Computed values

r2SCAN+rVV10 predicts that C7H7BO3 in #9 has an electron m* at 5° relative to the c axis of 4.2 m₀, an electron effective mass along b of 11 m₀ and a CB effective mass me* at 5° from the a* direction of 15 m₀.

r2SCAN meta-GGA predicts that TbSm3O6 in #148 has an effective mass of conduction electrons within the a–b plane of 0.50 m₀ and a c-axis electron effective mass of 0.43 m₀.

r2SCAN+rVV10 gives Zn2MgTe3 in #9 an electron m* at 8° relative to [101] of 0.15 m₀ and an electron effective mass perpendicular to that direction of 0.16 m₀.

r2SCAN meta-GGA gives CuBiGe2O6 in #15 an electron m* at 13° relative to the c axis of 0.59 m₀, an electron effective mass along b of 0.71 m₀ and a CB effective mass me* at 13° from the a* direction of 1.8 m₀.